Calculations on the reaction Al(CH3)2ClF* + ZrF3* → Zr(CH3)F3* + Al(CH3)ClF* on Al-terminated D023-ZrAl3(110) with rev-vdW-DF2 (remark: the saddle is only one stage's, and another may be higher; the barrier may be too low, as DFT didn't follow the whole path; DFT didn't follow the whole path) yield a Al-C distance in the transition state (breaking bond) of 2.68 Å, a C-Zr distance in the transition state (forming bond) of 2.28 Å, a magnitude of the transition state's imaginary frequency (rigid slab) of 123 cm-1, a net Bader charge on the adsorbate in the transition state of -1.16 e and a zero-point correction to the forward barrier of -0.02 eV.